Computed values

Formula, Symmetry, Functional, Result
NiPdP, P-62m, r2SCAN meta-GGA, "resistivity × MFP, worst axis 12.7 ×10⁻¹⁶ Ω m²"
La2Ni3Si, P6_3/mmc, r2SCAN meta-GGA, "resistivity × MFP, worst axis 30.8 ×10⁻¹⁶ Ω m²"
In2Sn4Bi, Cmmm, r2SCAN meta-GGA, "resistivity × MFP, worst axis 17.9 ×10⁻¹⁶ Ω m²"
ScHfZr14, Amm2, r2SCAN meta-GGA, "resistivity × MFP, worst axis 29.3 ×10⁻¹⁶ Ω m²"
ordered CaAuIn1.5Al0.5, Cm, r2SCAN meta-GGA, "resistivity × MFP, worst axis 28.1 ×10⁻¹⁶ Ω m²"
SrPdIn2Si, I4mm, r2SCAN meta-GGA, "resistivity × MFP, worst axis 15.4 ×10⁻¹⁶ Ω m²"
MgCuAg, P4/nmm, r2SCAN meta-GGA, "resistivity × MFP, worst axis 10.7 ×10⁻¹⁶ Ω m²"
Ca3HfRh4, P4/mmm, r2SCAN meta-GGA, "resistivity × MFP, worst axis 15.6 ×10⁻¹⁶ Ω m²"
ZrTaCo2, Amm2, r2SCAN meta-GGA, "resistivity × MFP, worst axis 16.7 ×10⁻¹⁶ Ω m²; degree of spin polarization of the current -1 %"
Zr6RuSi2, P-62m, r2SCAN meta-GGA, "resistivity × MFP, worst axis 18.6 ×10⁻¹⁶ Ω m²"
Ca2Pt7Al12, P-6, r2SCAN meta-GGA, "resistivity × MFP, worst axis 36.5 ×10⁻¹⁶ Ω m²"
YCuPb, P6_3mc, r2SCAN meta-GGA, "resistivity × MFP, worst axis 138 ×10⁻¹⁶ Ω m²"
RhZnIn, P-62m, r2SCAN meta-GGA, "resistivity × MFP, worst axis 13.2 ×10⁻¹⁶ Ω m²"
V4Cr3Ir, P4/mmm, r2SCAN meta-GGA, "resistivity × MFP, worst axis 18.0 ×10⁻¹⁶ Ω m²; degree of spin polarization of the current -30 %"
Cu3Ta14S24, P1, r2SCAN meta-GGA, "resistivity × MFP, worst axis 88.2 ×10⁻¹⁶ Ω m²"
Ca2Cu5Al12, R-3m, r2SCAN meta-GGA, "resistivity × MFP, worst axis 23.9 ×10⁻¹⁶ Ω m²"
Ag3RuCl8, C222, r²SCAN+rVV10, "resistivity × MFP, worst axis 458 ×10⁻¹⁶ Ω m²; degree of spin polarization of the current 7 %"
La4Zn3Ge, P4/mmm, r2SCAN meta-GGA, "resistivity × MFP, worst axis 28.4 ×10⁻¹⁶ Ω m²"
SrIrZn2, R3m, r2SCAN meta-GGA, "resistivity × MFP, worst axis 32.3 ×10⁻¹⁶ Ω m²"
Mn2Co4Zn2C, I4/mmm, r2SCAN meta-GGA, "resistivity × MFP, worst axis 17.4 ×10⁻¹⁶ Ω m²; degree of spin polarization of the current 45 %"
Sc10Ga3As3, P-62m, r2SCAN meta-GGA, "resistivity × MFP, worst axis 70.0 ×10⁻¹⁶ Ω m²; degree of spin polarization of the current 27 %"
Sc5Zn3, P4/mmm, r2SCAN meta-GGA, "resistivity × MFP, worst axis 151 ×10⁻¹⁶ Ω m²"
RuO2, Pbcn, r2SCAN meta-GGA, "resistivity × MFP, worst axis 307 ×10⁻¹⁶ Ω m²"
Sc5Ru4Au, P4/mmm, r2SCAN meta-GGA, "resistivity × MFP, worst axis 14.2 ×10⁻¹⁶ Ω m²"